cubic Laves phase Al₂Lu (space group Fd3̄m), averaged over orientations, single crystal with fully diffuse surfaces by PBEsol + a Boltzmann size-effect model (remark: not checked against measurements; its bulk resistivity comes from a calculation that missed its lab check) -> resistivity at 295 K for a film thickness of 5 nm 38.9 μΩ-cm, resistivity at 295 K for a film thickness of 10 nm 31.5 μΩ-cm, resistivity at 295 K for a film thickness of 20 nm 27.7 μΩ-cm, resistivity at 295 K for a film thickness of 50 nm 25.6 μΩ-cm
tetragonal AlZr₂ (space group I4/mcm), (111) top surface, current along [10-1], single crystal with fully diffuse surfaces by r2SCAN + a Boltzmann size-effect model (remark: not checked against measurements; its bulk resistivity comes from a calculation that missed its lab check) -> resistivity at 295 K for a film thickness of 5 nm 60.3 μΩ-cm, resistivity at 295 K for a film thickness of 10 nm 51.8 μΩ-cm, resistivity at 295 K for a film thickness of 20 nm 47.9 μΩ-cm
tetragonal pentamolybdenum trisilicide (space group I4/mcm), averaged over orientations, single crystal with fully diffuse surfaces by PBEsol + a Boltzmann size-effect model (remark: not checked against measurements; its bulk resistivity comes from a calculation that missed its lab check) -> resistivity at 295 K for a film thickness of 5 nm 59.3 μΩ-cm, resistivity at 295 K for a film thickness of 10 nm 51.2 μΩ-cm, resistivity at 295 K for a film thickness of 20 nm 47.3 μΩ-cm, resistivity at 295 K for a film thickness of 50 nm 45.2 μΩ-cm
tetragonal Pd₂Si₂Y (space group I4/mmm), averaged over orientations, single crystal with fully diffuse surfaces by PBEsol + a Boltzmann size-effect model (remark: not checked against measurements; its bulk resistivity comes from a calculation that missed its lab check) -> resistivity at 295 K for a film thickness of 5 nm 29.9 μΩ-cm, resistivity at 295 K for a film thickness of 10 nm 23.7 μΩ-cm, resistivity at 295 K for a film thickness of 20 nm 20.4 μΩ-cm, resistivity at 295 K for a film thickness of 50 nm 18.4 μΩ-cm